At the DFT (PBE) level, monoclinic TiSiO$_{4}$ (001) (space group P2/c) (4.5 Å film) shows an ionization potential of 5.86 eV.